β-NaTiO5P was studied in r2SCAN, where its mean Bader charge (Na) equals 0.92 e, its mean Bader charge (Ti) equals 2.39 e, its mean Bader charge (P) equals 3.89 e and its mean Bader charge (O) equals -1.44 e.
AuTa [P4/nmm, No. 129] was studied in r2SCAN, where its mean Bader charge (Ta) equals 0.57 e and its mean Bader charge (Au) equals -0.57 e.
Within r2SCAN, PtK3HS2O6Cl2 [Cmc2_1, No. 36] is found to have a mean Bader charge (K) of 0.89 e, a mean Bader charge (Pt) of 0.34 e, a mean Bader charge (H) of 0.67 e, a mean Bader charge (S) of 2.98 e, a mean Bader charge (Cl) of -0.63 e and a mean Bader charge (O) of -1.39 e.
Within r2SCAN, Zn4Pt5Rh [P4/mmm, No. 123] is found to have a mean Bader charge (Rh) of 0.24 e, a mean Bader charge (Pt) of -0.58 e and a mean Bader charge (Zn) of 0.66 e.
Within r2SCAN, NbLiTe3O12 [P2, No. 3] is found to have a mean Bader charge (Li) of 0.92 e, a mean Bader charge (Nb) of 2.90 e, a mean Bader charge (Te) of 3.44 e and a mean Bader charge (O) of -1.18 e.
Within r2SCAN, Sc5NCl8 [C2/m, No. 12] is found to have a mean Bader charge (Sc) of 1.68 e, a mean Bader charge (N) of -2.17 e and a mean Bader charge (Cl) of -0.78 e.
Sn3Pt4SrBa2 [P-4m2, No. 115] was studied in r2SCAN, where its mean Bader charge (Ba) equals 1.32 e, its mean Bader charge (Sr) equals 1.29 e, its mean Bader charge (Pt) equals -1.23 e and its mean Bader charge (Sn) equals 0.34 e.
Ga11RhSr [C2/m, No. 12] was studied in r2SCAN, where its mean Bader charge (Sr) equals 1.37 e, its mean Bader charge (Rh) equals -0.86 e and its mean Bader charge (Ga) equals -0.05 e.
Within r2SCAN, Al7Ti6 [R-3m, No. 166] is found to have a mean Bader charge (Ti) of 0.75 e and a mean Bader charge (Al) of -0.64 e.
Within r2SCAN+rVV10, ThCeCa2As4 [P2/m, No. 10] is found to have a mean Bader charge (Ca) of 1.45 e, a mean Bader charge (Ce) of 1.67 e, a mean Bader charge (Th) of 2.01 e and a mean Bader charge (As) of -1.64 e.
ordered Sr0.75Ca0.25Te [Cmmm, No. 65] was studied in r2SCAN+rVV10, where its mean Bader charge (Sr) equals 1.48 e, its mean Bader charge (Ca) equals 1.50 e and its mean Bader charge (Te) equals -1.48 e.
Within r2SCAN, LaRh2Sb [Pnma] is found to have a mean Bader charge (La) of 1.52 e, a mean Bader charge (Rh) of -0.76 e and a mean Bader charge (Sb) of 0.00 e.
MnBO3 [P-1] was studied in r2SCAN+U, where its mean Bader charge (Mn) equals 1.89 e, its mean Bader charge (B) equals 2.42 e and its mean Bader charge (O) equals -1.44 e.
Within r2SCAN+rVV10, spinel Sc2CdSe4 is found to have a mean Bader charge (Cd) of 0.87 e, a mean Bader charge (Sc) of 1.82 e and a mean Bader charge (Se) of -1.13 e.
Within r2SCAN+U, Co2V2O5(SeO3)2 [P21/m] is found to have a mean Bader charge (Co) of 1.50 e, a mean Bader charge (V) of 2.28 e, a mean Bader charge (Se) of 2.12 e and a mean Bader charge (O) of -1.07 e.
Cs3Ge2I7 [I4/mmm] was studied in r2SCAN+rVV10, where its mean Bader charge (Cs) equals 0.84 e, its mean Bader charge (Ge) equals 0.74 e and its mean Bader charge (I) equals -0.57 e.